{"formula": "reaction AlH(CH3)2* → Al(CH3)2* + H* on Al-terminated θ-CuAl2(001) precovered with 1.1 iPr-amd per nm²", "case": "1.83 nm² cell, iPr-amd: N,N'-diisopropylacetamidinate", "xc": "rev-vdW-DF2", "Al-H separation at the saddle point for the dissociating bond [Å]": 2.61, "ν_imag of the transition state (magnitude, slab frozen) [cm^-1]": 95, "Bader charge on the adsorbate in the transition state (net) [e]": -0.71, "zero-point vibrational energy correction to the forward reaction barrier [eV]": -0.06}
{"formula": "gas-phase protolysis Ni(CH2CHCH2)Cp + PH3 → Ni(PH2)Cp + CH3CHCH2", "xc": "ωB97X-D3(BJ)", "Ni–C interatomic distance for the bond that reacts in the first reactant [Å]": 1.94, "Ni–C Mayer bond order in the first reactant (reacting bond)": 1.96, "Hirshfeld charge of Ni in the first reactant [e]": 0.10, "r(H-P) for the reacting bond of reactant 2 [Å]": 1.42, "MBO(H–P) for the reacting bond in the second reactant": 0.98}
{"formula": "cubic diamond (C)", "case": "substitutional Be dopant complexed with a substitutional Ge dopant, charge -1, spin 1/2, about C3v symmetry, nucleus: C with 4 C at 1.54 to 1.56 Å, 4.22 Å from the atom with the most spin, mean of 3 alike", "xc": "r2SCAN on HSE06 geometries", "∫(ρ↑ − ρ↓) dV over the atom's Voronoi cell [electrons]": 0.004}
{"formula": "(-111)-oriented monoclinic HfO2 after surface hydroxylation (2.3 × 10¹⁴ terminal and 2.3 × 10¹⁴ bridging OH groups/cm²)", "case": "surface O atom (bonded to H and Hf, and to Hf of the adsorbate; 0.2 Å above the adsorbate-free surface's top heavy atom) beside intact adsorbed Hf(OtBu)4, coverage 0.57 per nm²", "xc": "r2SCAN+rVV10", "bonded O–H distance [Å]": 0.96, "bonded O–Hf distance [Å]": 2.10, "oxygen–hafnium bond distance to the adsorbate [Å]": 2.30}
{"formula": "ML PtSe2/ML Al2Se3 vdW heterostructure (Al2Se3 in the polar α-In2Se3 phase)", "case": "1×1 on 1×1 cells, the polar layer strained to fit, the polar layer's dipole away from PtSe2, which lies on its sixfold side", "xc": "HSE06 on r2SCAN+rVV10 geometries", "remark": "not checked against measurements", "VBO (PtSe2 − polar layer) [eV]": 1.020, "E_VBM(PtSe2) − E_vac(below the polar layer) [eV]": -3.957, "CB offset of PtSe2 measured from the polar layer's CB edge [eV]": 0.692, "conduction band minimum of PtSe2 relative to the vacuum level below the polar layer [eV]": -2.003}
{"formula": "α-cristobalite SiO2(101) with 4.9 single silanols per nm²", "case": "band of the O-H stretch of hydrogen-bonded OH bonded to Hf and Si (one mode per cell) at the reacting site after the step O-H* + HfI4 → O-HfI3* + HI, 1.6 nm² cell", "xc": "HSE06-D3(BJ)", "remark": "such values missed their lab check in r2SCAN+rVV10; the product may have lower forms", "harmonic vibrational frequency [cm^-1]": 3607}
{"formula": "MoOF4* + H* → MoOF3* + HF* on Mo(110) predosed to 10.7 H per nm²", "case": "1.12 nm² cell", "xc": "rev-vdW-DF2", "remark": "the barrier may be too high, as the path starts above the reactants' lowest state; the barrier may be too low, as DFT didn't follow the whole path", "Mo-F separation at the saddle point for the dissociating bond [Å]": 2.12, "length of the forming F-H bond in the transition state [Å]": 1.27, "ν_imag of the transition state (magnitude, slab frozen) [cm^-1]": 1016, "Bader charge on the adsorbate in the transition state (net) [e]": -1.77, "zero-point vibrational energy correction to the forward reaction barrier [eV]": -0.09}
{"formula": "polar tetragonal (P4mm) BaTiO3(001) slab between the (001) faces of two short-circuited platinum electrodes", "case": "17 cation planes thick, ending in TiO2, fcc Pt strained to fit the film, abrupt single-domain model, with Hf in place of all the outermost cations at its top interface, polarized toward the top interface", "xc": "LDA on r2SCAN+rVV10 geometries", "remark": "not checked against measurements; a band edge may be pinned at the Fermi level; carriers spilled into the film in r2SCAN+rVV10, so barriers and fields reflect a pinned band edge, not the interface in the reference capacitor", "shift in the top-electrode electron injection barrier, referenced to the stoichiometric interface [eV]": 0.65}
{"formula": "WSi2(110)/wz-Al0.86B0.14N(0001)/WSi2(110) stack in short circuit", "case": "8 cation planes thick, ordered alloy with zigzag chains of the rarer cation, tetragonal WSi2 strained to fit the film, single domain", "xc": "PBEsol with a finer k-mesh on r2SCAN+rVV10 geometries", "remark": "the same calculation in HSE06 missed its lab check; an interface reacted", "Φn (P pointing away from the interface) [eV]": 2.57, "electron Schottky barrier height with polarization pointing toward the interface [eV]": 2.10, "hole barrier Φh at the interface with negative bound polarization charge [eV]": 1.81, "p-type SBH (polarization into the interface) [eV]": 2.29}
{"formula": "(Be, Ge)-codoped GaN in the rocksalt structure (12.5% and 12.5% of cation sites, respectively)", "case": "stress-free, one quasi-random Ga36Be6Ge6N48 cell", "xc": "r2SCAN meta-GGA", "remark": "not checked against measurements", "a [Å]": 4.212}
{"formula": "antiparallel bilayer of CdI2-type ZnBr2 on PtSe2 in AbC CbA stacking", "case": "sites lettered from the bottom, anions in capitals, strained to a common lattice", "xc": "rev-vdW-DF2", "remark": "not checked against measurements; sensitive to the choice of valence shells", "energy referenced to the AbC AcB stacking order [meV per unit cell]": 59.43, "d_int (distance between the layers' facing atomic planes) [Å]": 3.783}
{"formula": "initially clean Ir(111) after adsorption of 15.7 H atoms per nm²", "case": "0.76 nm² cell", "xc": "r2SCAN+rVV10", "mean QTAIM (Bader) atomic charge in the starting surface, surface Ir subsequently bonded to 1 added H [e]": -0.07, "mean QTAIM (Bader) atomic charge of surface Ir in the modified surface, 1 added H attached [e]": 0.06, "initial mean bond distance to back-bonded Ir neighbours, intact bonds, for surface Ir that takes up 1 added H [Å]": 2.699, "mean d(Ir–Ir) of intact back bonds, post-modification, surface Ir with 1 added H [Å]": 2.703}
{"formula": "4H-SiC", "sg": "P63mc", "case": "C-on-Si antisite complexed with a Si monovacancy, on the hexagonal site of Si and the hexagonal site of Si, net spin 1 μB at charge +1 and 0 μB at charge 0", "xc": "DD-r2SCAN", "remark": "the same atoms are lower as another defect; may be a broken-symmetry spin state; the spin is unsure; such values missed their lab check", "Franck–Condon relaxation energy in charge state +1 after a vertical transition from charge state 0 [eV]": 0.43, "Huang–Rhys factor on the q = +1 potential energy surface, starting from the q = 0 structure": 12, "energy of the effective phonon mode at charge +1, 1D configuration coordinate for the +1/0 transition [meV]": 31, "Franck–Condon relaxation energy in charge state 0 after a vertical transition from charge state +1 [eV]": 1.00, "Huang–Rhys factor on the q = 0 potential energy surface, starting from the q = +1 structure": 15, "energy of the effective phonon mode at charge 0, 1D configuration coordinate for the +1/0 transition [meV]": 65}
{"formula": "HCHO* → CH2* + O* on Ru(0001) already carrying 5.9 × 10¹⁴ CH3/cm²", "case": "1.02 nm² cell", "xc": "rev-vdW-DF2", "remark": "not checked against measurements", "ΔrE for separately adsorbed species [eV]": -0.92}
{"formula": "amorphous InGaO_x (In/Ga = 1/2)", "case": "O atom (bonded to 1 In and 2 Ga; 3.47 Å from the defect) at interstitial H (charge -1; as a hydroxyl; nearest metals Ga at 2.4 Å, Ga at 2.6 Å, In at 2.7 Å, Ga at 2.9 Å and In at 2.9 Å)", "xc": "r2SCAN meta-GGA", "remark": "such values missed their lab check; a learned potential made the glass; metals trap two of the electrons, and in HSE06 such forms are almost never as stable as charge +1; includes a lasting rearrangement of the glass", "oxygen-17 quadrupolar coupling C_Q [MHz]": 6.13, "EFG asymmetry parameter η": 0.29}
{"formula": "amorphous In-Zn oxide (In:Zn = 5:1)", "case": "O atom (neighbours In at 2.08 Å (which has 5 O), In at 2.14 Å (5 O), In at 2.17 Å (5 O); 3.99 Å from the defect) at interstitial H (charge -1; as H on metal; nearest metals In at 1.9 Å, In at 2.0 Å, Zn at 2.7 Å, In at 2.9 Å and In at 3.5 Å)", "xc": "LAK on r2SCAN geometries", "remark": "such values missed their lab check; a learned potential made the glass; usually not the lowest form at this charge; includes a lasting rearrangement of the glass", "oxygen-17 quadrupolar coupling C_Q [MHz]": 5.48, "EFG asymmetry parameter η": 0.49}
{"formula": "gas-phase dissociative ionization e⁻ + SeH(NEt2) → Se(NEt2) + H⁺ + 2 e⁻", "xc": "r2SCAN-D4//ωB97X-D3(BJ)", "remark": "not checked against measurements", "thermodynamic energy threshold E_thr at 0 K [eV]": 16.20}
{"formula": "monoclinic ZrO2", "case": "Ca replacing Zr complexed with Ta replacing Zr, in its lowest form at each charge", "xc": "DD-r2SCAN", "remark": "not checked against measurements", "relaxation volume in charge state -2 with the Fermi level at the valence band maximum [Å³]": 6.7, "relaxation volume in charge state -2 with the Fermi level at the conduction band minimum [Å³]": 6.1}
{"formula": "the aqueous cleavage of the Zr-O bond of Zr(OH)3-OZr(OH)3 (a cluster model of ZrO2) by HO2⁻ (keeping its O-O bond)", "case": "3 further explicit waters, etchant at 1 mol/L, a second alternative to the lowest path found, a path on which the metal first binds the new group", "xc": "PBE0-D3(BJ)/SMD//B3LYP-D4", "remark": "this method missed its lab check; the metal has fewer neighbors than in many solids, so may react far more easily than its film; the metal may hold too few waters; ωB97M-V's barriers on metals are below measured ones; forms with a further bridge, which can be much lower, were left out", "Gibbs energy of activation at 25 °C taken as the largest increase from the reactants or any preceding minimum [kJ mol⁻¹]": 32.8}
{"formula": "capacitor at V = 0 (film: wurtzite Al0.86B0.14N (0001), both electrodes: NbN (111) with Nb termination)", "case": "8 cation planes thick, ordered alloy with zigzag chains of the rarer cation, rock-salt NbN strained to fit the film, single domain, planes counted from the interface that the polarization points away from", "xc": "r2SCAN+rVV10", "remark": "not checked against measurements; an electrode reconstructed; an interface reacted", "avg. cation Bader charge, cation plane no. 7 [e]": 2.36, "avg. cation Bader charge, cation plane no. 8 [e]": 1.87}
{"formula": "amorphous mixed oxide of indium, gallium and zinc in the atomic proportions 2:3:1", "case": "O atom (bonded to 2 In and 1 Ga; 3.74 Å from the defect) at an O vacancy (charge +2; the missing O was bonded to 4 In; nearest metals In at 2.0 Å, In at 2.3 Å, In at 2.3 Å, In at 2.4 Å and Ga at 3.8 Å)", "xc": "r2SCAN meta-GGA", "remark": "such values missed their lab check; a learned potential made the glass; includes a lasting rearrangement of the glass", "oxygen-17 quadrupolar coupling C_Q [MHz]": 6.04, "EFG asymmetry parameter η": 0.22}
{"formula": "interfacial Cl in the Ir(111)/N-TaN(0001) coincidence interface (N-terminated TaN, WC structure type)", "case": "one solute atom per 1.02 nm², matched at 16:13 surface cells, rotated by 13.9°, TaN strained by 2.7% and 2.7%", "xc": "r2SCAN meta-GGA", "remark": "not checked against measurements; an idealized interface, with no sites tried inside the TaN; the fracture surfaces are metastable; the host has moments that may be an artifact", "free-surface segregation energy of a solute from a substitutional site in bulk Ir to the TaN fracture surface (negative if bound) [eV]": -8.21}
{"formula": "B/RuAl(110) (Al–Ru-terminated surface)", "case": "1.3 B atoms/nm², most stable site", "xc": "rev-vdW-DF2", "greatest distance moved by a host atom [Å]": 0.07, "host deformation energy [eV]": 0.07}
{"formula": "gaseous Sb(SH)3", "case": "name: tris(sulfanyl)antimony", "xc": "G0W0@ωB97X-D3(BJ)//ωB97X-D3(BJ)", "binding energy of the occupied level numbered 1 from the HOMO, degenerate sets counted once [eV]": 9.2}
{"formula": "gas-phase formation of SiHCl2N(CH3)2 and H2 from SiH2ClN(CH3)2 and HCl by protonolysis", "xc": "transition-state theory with Eckart tunneling on PW6B95-D3(BJ)//ωB97X-D3(BJ)", "remark": "the same calculation in ωB97M-V missed its lab check on rates", "base-10 logarithm of the limiting high-pressure rate constant k∞ in cm³ molecule⁻¹ s⁻¹ at 100 °C": -30.3, "base-10 logarithm of the limiting high-pressure rate constant k∞ in cm³ molecule⁻¹ s⁻¹ at 200 °C": -26.6, "base-10 logarithm of the limiting high-pressure rate constant k∞ in cm³ molecule⁻¹ s⁻¹ at 300 °C": -24.2, "base-10 logarithm of the limiting high-pressure rate constant k∞ in cm³ molecule⁻¹ s⁻¹ at 400 °C": -22.4}
{"formula": "silicon on the hafnium site near the interface of a-HfO2 on a-SiO2", "case": "0.3 Å into the amorphous HfO2 from interface 2, at a site bonded to 7 O", "xc": "HSE06 hybrid DFT", "remark": "one site in one model; involves a charge at which the stack's own anions bond to each other; not converged with the cell's size; this method missed its lab check; includes rebonding", "ΔQ (+2/0) [amu^½ Å]": 23.2}
{"formula": "interstitial H in amorphous In-Sn-Zn-O with an In:Sn:Zn atomic ratio of 4:1:1", "case": "150-atom sample no. 6", "xc": "HSE06 (relaxed in HSE06)", "remark": "a learned potential made the glass; the activation energy is too high, to judge by measurements on In-Ga-Zn oxides", "long-range Em from the lowest-energy site in the +1 charge state [eV]": 1.57}
{"formula": "amorphous GaZnO_x (Ga/Zn = 1/1)", "case": "Ga atom (bonded to 4 O at 1.79 to 1.86 Å), defect-free, quenched sample 6", "xc": "r2SCAN with semicore states", "remark": "such values missed their lab check; a learned potential made the glass", "⁷¹Ga quadrupole coupling C_Q (eQV_zz/h) [MHz]": -12.6}
{"formula": "bare (10-10) face of beta-Si3N4", "case": "Cl atom (bonded to Si of the surface) of reacted SiH2Cl2 (split into ClH2Si (on N) and Cl (on Si)), coverage 0.76 per nm²", "xc": "PBEsol ΔSCF on r2SCAN+rVV10 geometries", "remark": "not checked against measurements; other products may be lower", "Cl 2p3/2 binding energy shift relative to Cl bonded to Si in gas-phase SiH2Cl2 [eV]": -1.09}
{"formula": "bixbyite-phase In2O3(111) after hydroxylation, with 3.4 OH/nm² in bridging positions", "case": "O atom (in CH3O; bonded to C, and to 2 In of the surface) of the adsorbed product of the step OH* + MeOH → OMe* + H2O, coverage 0.56 per nm²", "xc": "r2SCAN on r2SCAN+rVV10 geometries", "remark": "the product may have lower forms", "ground-state Bader charge of O [e]": -1.23, "Bader charge on O in the core-hole state, including the charge of the hole [e]": -0.73, "extra electrons in the adsorbate's Bader volumes with the core hole relative to the ground state (overestimate of charge transfer)": 0.29}
{"formula": "amorphous In-Zn oxide (In:Zn = 1:2)", "case": "O atom (bonded to 2 In and 2 Zn at 2.01 to 2.23 Å), defect-free, quenched sample 4", "xc": "LAK on r2SCAN geometries", "remark": "such values missed their lab check; a learned potential made the glass", "oxygen-17 quadrupolar coupling C_Q [MHz]": -2.19}
{"formula": "amorphous In-Ga oxide (In:Ga = 1:5)", "case": "O atom (bonded to 3 Ga; 2.75 Å from the defect) at interstitial H (charge -1; as H on metal; nearest metals Ga at 1.5 Å, Ga at 2.2 Å, Ga at 2.6 Å, Ga at 3.2 Å and Ga at 3.3 Å)", "xc": "HSE06 on r2SCAN geometries", "remark": "such values missed their lab check; a learned potential made the glass; usually not the lowest form at this charge", "oxygen-17 quadrupolar coupling C_Q [MHz]": 2.99}